{"compound": "SiO2 on Si(001) (model 2)", "system": "O vacancy (charge 0; 0.2 Å into the amorphous SiO2 from the interface; nearest its centre are Si at 1.3 Å, Si at 1.4 Å and O at 2.3 Å) in a stack", "method": "PBEsol on HSE06 geometries", "remark": "atoms' shifts narrowly missed their lab check; one small model of the interface", "initial-state Si 2p binding-energy shift caused by the defect (one atom 3.3 Å from the defect's centre, the higher in value of 2 sorts there) [eV]": 0.17, "initial-state Si 2p binding-energy shift caused by the defect (one atom 3.4 Å from the defect's centre) [eV]": 0.09, "initial-state O 1s binding-energy shift caused by the defect (one atom 3.7 Å from the defect's centre) [eV]": -0.03, "initial-state Si 2p binding-energy shift caused by the defect (mean over 2 atoms 3.8 Å from the defect's centre) [eV]": 0.02, "initial-state O 1s binding-energy shift caused by the defect (one atom 4.0 Å from the defect's centre, the lower in value of 2 sorts there) [eV]": -0.08, "initial-state O 1s binding-energy shift caused by the defect (mean over 2 atoms 4.0 Å from the defect's centre, the higher in value of 2 sorts there) [eV]": -0.01}
{"compound": "IrAl", "space_group": "#221", "system": "vacancies created by randomly removing Al atoms, 11.8 per 100 lattice sites, or 24% of the Al sites", "method": "DFT-PBEsol", "density [g/cm³]": 14.1, "volume change from the perfect crystal with as many sites (uncertain by 0.5 points or more) [%]": -6.2}
{"compound": "reaction Ru(CO)5(g) + 6 AlH3(N(CH3)3)(g) → RuAl6(s) + 6 N(CH3)3(g) + 5 CO(g) + 9 H2(g)", "method": "ωB97M(2) with measured sublimation enthalpies and rev-vdW-DF2's formation energy of the solid", "remark": "the same calculation in ωB97M-V missed its lab check", "reaction enthalpy at 298 K [eV]": 1.14}
{"compound": "amorphous Si3N4 surface with 4.3 NH2 nm⁻² and 4.3 NH nm⁻²", "system": "HfCl4 adsorbed on a full inhibitor layer of 1,2,4-triazole (bound by triazole + NH2* → C2H2N3* + NH3; 3.4 per nm²), less one molecule per cell,, 1.16 nm² cell", "method": "HSE06-D3(BJ)//r2SCAN+rVV10", "remark": "not checked against measurements; one patch of a glass that a learned potential made; the slab has a lower form", "molecular adsorption energy (negative if bound) [eV]": -2.07}
{"compound": "clean copper (111) versus OH-terminated amorphous HfO2 (6.7 OH/nm²)", "system": "initial uptake of Hf(NO3)4 with no inhibitor, precursor at 10 Pa", "method": "transition-state theory on r2SCAN+rVV10 (no better than guessing on published processes)", "remark": "this method missed its lab check on sticking probabilities; first steps on ideal surfaces, not a film's selectivity; one patch of a glass that a learned potential made; this approach missed its lab check on selectivity; uptake on Cu(111) may be too high; uptake on HfO2 may be too high", "log10 of the uptake rate on Cu(111) over that on HfO2 (150 °C)": 0.0, "log10 of the uptake rate on Cu(111) over that on HfO2 (250 °C)": 0.0, "log10 of the uptake rate on Cu(111) over that on HfO2 (350 °C)": 0.0}
{"compound": "single gas-phase pair of neutral Mn and La atoms", "system": "lowest electronic state found, spin-unrestricted", "method": "scalar-relativistic r2SCAN", "expectation value of S² (1.3 Å apart)": 0.00, "expectation value of S² (1.4 Å apart)": 0.00, "expectation value of S² (1.5 Å apart)": 0.00, "expectation value of S² (1.6 Å apart)": 2.01, "expectation value of S² (1.8 Å apart)": 2.06, "expectation value of S² (2 Å apart)": 2.68}
{"compound": "gas-phase reaction Ir(acac)3 → Ir(acac)2 + acac", "system": "acac: acetylacetonato", "method": "ωB97M-V//PBE0-D3(BJ)", "remark": "not checked against measurements", "bond dissociation enthalpy at 298 K [kJ/mol]": 311.5, "Gibbs energy of reaction at 298 K and 1 bar [kJ/mol]": 242, "Gibbs energy of reaction at 500 K and 1 bar [kJ/mol]": 192, "Gibbs energy of reaction at 700 K and 1 bar [kJ/mol]": 142}
{"compound": "bare amorphous HfO2", "system": "ligand transfer O* + COF2 → O-COF* + F*, which hands F to a top Hf atom (originally bonded to 5 O), 1.19 nm² cell", "method": "r2SCAN+rVV10", "remark": "not checked against measurements; one patch of a glass that a learned potential made", "adsorption energy before reaction (negative if bound) [eV]": -2.22, "reaction energy (from the separated reactants to the product) [eV]": -3.31, "reaction energy (from the separated reactants to the product, at the best site found) [eV]": -3.46}
{"compound": "WF4 adsorbate on the silicon-terminated (112) face of tetragonal-phase WSi2", "method": "r2SCAN+rVV10//rev-vdW-DF2", "remark": "the same calculation in rev-vdW-DF2 missed its lab check; some starts fell apart, so it may be short-lived", "adsorption energy (negative if bound) [eV]": -2.77, "formation energy (against W(s), HF(g) and H2(g)) [eV]": -2.49}
{"compound": "bare W(110) slab", "system": "(cyclopentadienyl)tris(dimethylamido)zirconium adsorbed on a full inhibitor layer of aniline (bound by aniline → C6H6N* + ½ H2; 2.0 per nm²), less one molecule per cell,, 1.48 nm² cell", "method": "transition-state theory on optB88-vdW//r2SCAN+rVV10", "remark": "not checked against measurements; with estimated vibrations", "Arrhenius activation energy of molecular desorption (250 °C) [eV]": 1.44, "log10 of the rate constant of molecular desorption in s⁻¹ (150 °C)": 7.0, "log10 of the rate constant of molecular desorption in s⁻¹ (250 °C)": 10.3, "log10 of the rate constant of molecular desorption in s⁻¹ (350 °C)": 12.5}
{"compound": "gas-phase reaction NbBr3 → NbBr2 + Br", "method": "CCSD(T)//PBE0-D3(BJ)", "remark": "not checked against measurements", "reaction enthalpy at 298 K [kJ/mol]": 350.4}
{"compound": "ion-pair production in the gas phase (e + AlCl2(OH2) → AlCl(OH2)⁺ + Cl⁻ + e)", "method": "PBE0-D3(BJ)//ωB97X-D3(BJ)", "remark": "not checked against measurements", "thermochemical threshold energy at 0 K [eV]": 7.57}